Calculated properties

DFT-HSE06 run on La3BiO6 [I213] finished: computed band gap = 3.8 eV
DFT-r2SCAN run on TiTa3Nb2 [Cmmm] finished: computed band gap = 0.0 eV
DFT-r2SCAN run on HfZr₅C₄ [No. 12] finished: computed band gap = 0.0 eV
r2SCAN+rVV10 run on HfZr₂Se₆ [No. 164] finished: computed band gap = 0.6 eV
GW (G0W0@r2SCAN) run on K₃Tl(TeO₃)₂ [No. 147], start: r²SCAN finished: computed band gap = 5.1 eV
HSEsol run on MgHg₃Cd₈S₁₂ [No. 1] finished: computed band gap = 1.7 eV
DFT-HSE06 run on Ca3Au2Bi2 [Cmmm] finished: computed band gap = 0.0 eV
r2SCAN+rVV10 run on Cd₅Te₄S [No. 160] finished: computed band gap = 0.7 eV
DFT-HSE06 run on chalcopyrite ZnGeAs2 [I-42d] finished: computed band gap = 1.1 eV; vs measured: band gap = 1.15 eV (chalcopyrite, at Γ)
DFT-HSE06 run on CsPrHgSe₃ [No. 63] (remark: 4f levels left out) finished: computed band gap = 2.3 eV
GW (G0W0@r2SCAN) run on Bi4Te3Se3 [R3m], start: r²SCAN finished: computed band gap = 0.7 eV
r2SCANh run on Ca₂₄Ti₃GeO₃₂ [No. 221] finished: computed band gap = 5.0 eV
DFT-HSE06 run on AgAl₅Se₈ [No. 216] finished: computed band gap = 1.4 eV
DFT-r2SCAN run on Cu12VAs3S16 [R3c] finished: computed band gap = 0.7 eV
DFT-HSE06 run on CsUF₆ [No. 148] finished: computed band gap = 4.3 eV
DFT-HSE06 run on AgBiBr₄ [No. 13] finished: computed band gap = 2.9 eV
an optimally tuned hybrid with spin-orbit coupling run on PbTa2O6 [Pnma] finished: computed band gap = 4.2 eV
DFT-HSE06 run on Na₂In₂SiS₆ [No. 9] finished: computed band gap = 3.5 eV; vs measured: band gap = 3.27 eV (monoclinic)
DFT-HSE06 run on MgHf₃ [No. 221] finished: computed band gap = 0.0 eV
DFT-HSE06 run on La₂W₃O₁₂ [No. 60] finished: computed band gap = 6.3 eV
DFT-r2SCAN run on Ta5Mo4Co [P4/mmm] finished: computed band gap = 0.0 eV
DD-r2SCANH with spin-orbit coupling run on Zn₂SiO₄ [No. 148] finished: computed band gap = 6.7 eV; vs measured: band gap = 5.4 eV (willemite)
DFT-HSE06 run on Ca2InTaO6 [P21/c] finished: computed band gap = 5.7 eV
G0W0 with spin-orbit coupling run on GaAlSb₂ [No. 160] finished: computed band gap = 0.9 eV
DFT-HSE06 run on BaPdS₂ [No. 63] finished: computed band gap = 1.3 eV
G0W0 with spin-orbit coupling run on beta-Rb₂CO₃ [No. 62] finished: computed band gap = 6.7 eV
DD-r2SCANH with spin-orbit coupling run on Mg2Cd3Se5 [I-4m2] finished: computed band gap = 2.7 eV
DFT-HSE06 run on ZnC4N2H14Br4 [P21/c] finished: computed band gap = 4.2 eV
r2SCANh run on LaY₃Bi₈Ta₄O₂₈ [No. 10] finished: computed band gap = 3.4 eV
HSEsol run on Cu3SnP7 [P21/m] finished: computed band gap = 1.1 eV
HSE06+D3 run on K₂SnSe₃ [No. 2] finished: computed band gap = 2.7 eV
DFT-HSE06 run on Cd₃ZnSe₄ [No. 215] finished: computed band gap = 1.7 eV